PBEsol predicts that an adatom of silicon on the MnP-type RhSi(010) surface terminated by both Rh and Si atoms (surface reconstruction not considered) (remark: not checked against measurements) has an effective formation energy (against the bulk, stoichiometric crystal at 300 °C) of 0.39 eV.